Computed values

crystal	space group	theory	result
ZrTa2Ir2Ga2	R-3m	DFT-r2SCAN	unscreened plasma energy of free electrons 1.67 eV; least unscreened plasma energy over polarisations 1.16 eV; lowest plasmon 16.19 eV; sunlight absorbed by an opaque piece 49 %; daylight through a 10 nm film 23 %; width of hyperbolic range 0.00 eV
Fr2NpI6	Fm-3m	DFT-HSE06	calculated band gap 2.15 eV
Rb3(B12H12)I	R-3m, #166	DFT-r2SCAN	gap slope with pressure 127 meV/GPa; calculated gap slope with log volume -1.88 eV; calculated least direct gap slope with log volume -2.14 eV; hydrostatic bulk modulus 14.9 GPa
Mn3B	I-4, #82	DFT-r2SCAN	states at the Fermi level 0.46 per eV per atom